Simulation summary

Task: estimate the DFT (LDA) result for Si3Ge2Sn (P3m1) (-0.5% biaxial strain in the (0001) plane).
Answer: E(ε) − E(0) 0.654 meV per atom and mean biaxial stress (tension positive) -0.939 GPa

Task: estimate the MACE-MPA-0 (machine-learned potential) result for CdMnTe2 (Cm) (+3.6% uniaxial strain along [010]).
Answer: E(ε) − E(0) 5.223 meV per atom and tension-positive uniaxial stress 1.294 GPa